2H-MoS2 (space group P63/mmc), vacancy of Mo next to interstitial H, 2H polytype, at the measured lattice, charge -3, Cs symmetry; RPBE (remark: the structure may be metastable in r2SCAN); hydrogen–sulfur bond distance in the defect center 1.363 Å